Simulation summary

Calculations on an O atom (bonded to 3 Ga and 1 Zn; to 3 Ga without the defect; 3.06 Å from the defect) at an O vacancy holding two H (charge +2; as one H on metal and a hydroxyl; the missing O was bonded to 3 Zn; nearest metals Zn at 1.8 Å, Zn at 2.2 Å, Zn at 2.5 Å, Zn at 3.2 Å and In at 3.7 Å) in amorphous InGaZnO₄ cooled from the melt at 270 K/ps with LAK on r2SCAN geometries (remark: such values missed their lab check; a learned potential made the glass) yield a quadrupole coupling C_Q of ¹⁷O of 2.80 MHz.